Within r²SCAN, β-NaS (P6₃/mmc) ((0001) biaxial strain, ε∥ = +3%, ε⊥ = 0) is found to have an E_strain of 9.138 meV atom⁻¹ and an average in-plane stress (tensile positive) of 2.208 GPa.

Co2 Ni2 Pd1 (R-3m) ((0001) biaxial strain, ε∥ = +2%, ε⊥ = 0) was studied in EAM (force field), where its E_strain equals 10.70 meV atom⁻¹ and its average in-plane stress (tensile positive) equals 6.770 GPa.

Mo1 W2 (P-3m1) (under biaxial strain of -1.5% in the (0001) plane) was studied in PET-MAD-S 1.6 (machine-learned potential), where its E_strain equals 8.836 meV atom⁻¹ and its average in-plane stress (tensile positive) equals -6.026 GPa.

Within GFN1-xTB (tight binding), 4H-SiC (P6₃mc) (under biaxial strain of -0.8% in the (0001) plane) is found to have an E_strain of 2.252 meV atom⁻¹ and an average in-plane stress (tensile positive) of -4.035 GPa.

Within revPBE, delafossite CuInO2 (R-3m) (-2% biaxial strain in the (0001) plane) is found to have an E_strain of 6.154 meV atom⁻¹ and an average in-plane stress (tensile positive) of -3.465 GPa.

Within PET-OMat-S (machine-learned potential), Hf2 O8 Sc1 Ta1 (I-4) (under biaxial strain of +3% in the (001) plane) is found to have an E_strain of 26.08 meV atom⁻¹ and an average in-plane stress (tensile positive) of 11.70 GPa.

Within PET-OMat-S (machine-learned potential), Nb1 O8 Ti1 V2 (Pm) (+1.5% axial strain in the [001] direction) (remark: doubtful: it relaxed to a cell whose proportions differ from the given one's by over 8%) is found to have an E_strain of 0.387 meV atom⁻¹ and a uniaxial normal stress (compression negative) of 0.464 GPa.

Within PET-OMAD-S (machine-learned potential), antifluorite Li₂Te (-3% axial strain in the [001] direction) is found to have an E_strain of 2.035 meV atom⁻¹ and a uniaxial normal stress (compression negative) of -1.016 GPa.